Computed values

At the HISS level, interstitial hydrogen near the interface of a HfO$_{2}$ layer on Ga-terminated GaAs(001) (0.7 Å into the amorphous HfO2 from interface 2, the lower cation-terminated (001) face of GaAs against HfO2, bonded to 1 O at charge +1, bonded to 1 O at charge -1) (remark: one site in one model; one charge is only metastable; the H stays a proton, with its electrons on the stack's own atoms; the same calculation in HSE06 missed its lab check) shows an E$_{t}$ − E$_{v}$ (+1/0), GaAs of 2.17 eV and an E$_{t}$ − E$_{v}$ (+1/-1), GaAs of 1.70 eV.